Calculated properties

Formula & Space group & System & Functional & Result \\
\hline
CrTiVTe4 & Cm & wavelength: 633, thickness: 10 & r2SCAN & yellowness b* -2; chroma C* 2; share of sunlight that a flat surface absorbs 62 %; transmittance of daylight through a film 10 nm thick 38 %; width of the hyperbolic range of photon energy 0.00 eV; contrast of the reflectance between polarisations at 633 nm 4 points \\
La3Au2N & No. 63 & wavelength: 633, thickness: 10 & PBEsol & yellowness b* 19; chroma C* 21; share of sunlight that a flat surface absorbs 47 %; transmittance of daylight through a film 10 nm thick 53 %; width of the hyperbolic range of photon energy 0.00 eV; contrast of the reflectance between polarisations at 633 nm 12 points \\
antiperovskite Fe3RhN & No. 221 & wavelength: 5000, thickness: 10 & r2SCAN & yellowness b* -2; chroma C* 3; share of sunlight that a flat surface absorbs 45 %; transmittance of daylight through a film 10 nm thick 22 %; width of the hyperbolic range of photon energy 0.00 eV; contrast of the reflectance between polarisations at 5000 nm 0 points \\
CaNi2Ge2 & No. 139 & wavelength: 633, thickness: 10 & PBEsol & yellowness b* -2; chroma C* 3; share of sunlight that a flat surface absorbs 41 %; transmittance of daylight through a film 10 nm thick 41 %; width of the hyperbolic range of photon energy 0.00 eV; contrast of the reflectance between polarisations at 633 nm 15 points \\
Ti4SiC2 & Cmcm & wavelength: 633, thickness: 10 & r2SCAN & yellowness b* 3; chroma C* 3; share of sunlight that a flat surface absorbs 46 %; transmittance of daylight through a film 10 nm thick 28 %; width of the hyperbolic range of photon energy 0.00 eV; contrast of the reflectance between polarisations at 633 nm 9 points \\
YPtGa & No. 62 & wavelength: 633, thickness: 10 & r2SCAN & yellowness b* 6; chroma C* 7; share of sunlight that a flat surface absorbs 42 %; transmittance of daylight through a film 10 nm thick 36 %; width of the hyperbolic range of photon energy 0.00 eV; contrast of the reflectance between polarisations at 633 nm 9 points \\
Ti3Si & No. 86 & wavelength: 633, thickness: 10 & PBEsol & yellowness b* 3; chroma C* 3; share of sunlight that a flat surface absorbs 43 %; transmittance of daylight through a film 10 nm thick 24 %; width of the hyperbolic range of photon energy 0.00 eV; contrast of the reflectance between polarisations at 633 nm 1 points \\
ScRu6P4 & No. 187 & wavelength: 633, thickness: 10 & r2SCAN & yellowness b* -1; chroma C* 1; share of sunlight that a flat surface absorbs 44 %; transmittance of daylight through a film 10 nm thick 18 %; width of the hyperbolic range of photon energy 0.16 eV; contrast of the reflectance between polarisations at 633 nm 13 points \\